Computed values

## Ta2O5 (space group Cmmm), Rh substituting for Ta, 1 in 12
optB88-vdW results
calculated HOMO-LUMO gap: 0.425 eV

## HgGeSb2 (space group I-42d, #122), boron atom occupying a germanium lattice site (B_Ge), 25% B substitution
r2SCAN meta-GGA results
calculated HOMO-LUMO gap: 0.000 eV

## BaMnGa3 (space group P4/mmm, #123), zinc atom occupying a gallium lattice site (Zn_Ga), 1 in every 18 substituted
GGA-PBEsol results
calculated HOMO-LUMO gap: 0.000 eV

## Al6Ge5 (space group R-3c), C substituting for Al, 8.33% C
HSE06 hybrid DFT results
calculated HOMO-LUMO gap: 0.000 eV

## MgCu2SnSe4 (space group I-42m, #121)
HSE06 hybrid DFT results
calculated HOMO-LUMO gap: 0.974 eV

## stibioclaudetite (SbAsO3), lead atom occupying an antimony lattice site (Pb_Sb), 1 in every 8 substituted
M08-HX results
calculated HOMO-LUMO gap: 3.622 eV
total magnetization of the cell: 1 μB
maximum spin magnetic moment on a single atom: 0.290 μB

## CdSnCl6 (space group R-3, #148), neutral interstitial cadmium (Cd_i), supercell of 32 atoms
HSE06 hybrid DFT results
calculated HOMO-LUMO gap: 1.708 eV

## WGeAs (space group C2/m, #12), neutral germanium-site vacancy (V_Ge), supercell of 36 atoms
r2SCAN+D3(BJ) results
remark: doubtful: the moment doesn't fit the electron count, so bands are partly filled on this k-mesh
calculated HOMO-LUMO gap: 0.000 eV

## wolframite-type MgWO4 (space group P2/c), Si substituting for W, 1 in 4
DD-RSH-CAM results
calculated HOMO-LUMO gap: 4.303 eV
total magnetization of the cell: 2 μB
maximum spin magnetic moment on a single atom: 0.739 μB

## CdHgSSe (space group Cm, #8), neutral cadmium-on-mercury antisite (Cd_Hg) (next to 3 S and 1 Se), supercell of 32 atoms
PBEsol+D3 results
calculated HOMO-LUMO gap: 0.072 eV

## chalcopyrite ZnSnP2 (space group I-42d), Co substituting for Sn, 1 in 8
HSE06 hybrid DFT results
calculated HOMO-LUMO gap: 0.000 eV
total magnetization of the cell: 1 μB
maximum spin magnetic moment on a single atom: 1.761 μB

## Hg6S5Te (space group C2, #5), chlorine atom occupying a sulfur lattice site (Cl_S) (site 3 of 3), 1 in every 15 substituted
DFT-LDA results
calculated HOMO-LUMO gap: 0.000 eV

## MgH6Cu3O6Cl2 (space group P-3m1, #164), neutral oxygen-site vacancy (V_O), supercell of 36 atoms
HSE06 hybrid DFT results
calculated HOMO-LUMO gap: 1.843 eV
total magnetization of the cell: 4 μB
maximum spin magnetic moment on a single atom: 0.769 μB

## Ca2CrPO7 (space group Cm, #8), neutral oxygen-site vacancy (V_O) (site 1 of 5), supercell of 33 atoms
HSE06 hybrid DFT results
calculated HOMO-LUMO gap: 0.412 eV
total magnetization of the cell: 5 μB
maximum spin magnetic moment on a single atom: 2.123 μB

## TaNb7As3P5 (space group C2, #5)
HSE06 hybrid DFT results
calculated HOMO-LUMO gap: 0.000 eV

## In4Ga4SSe7 (space group Cm, #8)
rVV10 results
remark: doubtful: it relaxed to a cell whose proportions differ from the given one's by over 8%
calculated HOMO-LUMO gap: 0.075 eV

## Pb4S3Se (space group Pmm2, #25), neutral sulfur-site vacancy (V_S) (site 1 of 2), supercell of 32 atoms
HSE06 hybrid DFT results
calculated HOMO-LUMO gap: 0.000 eV

## Bi2O2Te (space group I4/mmm)
r2SCAN+rVV10 results
calculated HOMO-LUMO gap: 0.150 eV

## PbSnS2 (space group C2/m, #12), neutral tin-site vacancy (V_Sn) (site 1 of 3), supercell of 48 atoms
vdW-DF3-opt1 results
calculated HOMO-LUMO gap: 0.000 eV

## ZrVO4F (space group C2/m, #12), neutral zirconium-on-vanadium antisite (Zr_V), supercell of 28 atoms
HSE06 hybrid DFT results
calculated HOMO-LUMO gap: 2.256 eV
total magnetization of the cell: 1 μB
maximum spin magnetic moment on a single atom: 0.438 μB

## Al2B5N7 (space group Cm, #8), neutral aluminum-site vacancy (V_Al), supercell of 70 atoms
HSE06 hybrid DFT results
calculated HOMO-LUMO gap: 0.156 eV
total magnetization of the cell: 3 μB
maximum spin magnetic moment on a single atom: 0.488 μB

## GaAl3As3Sb (space group Amm2, #38), cadmium atom occupying an aluminum lattice site (Cd_Al) (next to 2 As and 2 Sb), 1 in every 12 substituted
GGA-PBEsol results
calculated HOMO-LUMO gap: 0.000 eV

## CoAsO4 (space group Pnc2), Ni substituting for Co, 1 in 4
HSE06 hybrid DFT results
calculated HOMO-LUMO gap: 1.429 eV
total magnetization of the cell: 1 μB
maximum spin magnetic moment on a single atom: 0.879 μB

## α-Zn3V2O8, iron atom occupying a vanadium lattice site (Fe_V), 1 in every 4 substituted
GGA-PBEsol results
calculated HOMO-LUMO gap: 0.243 eV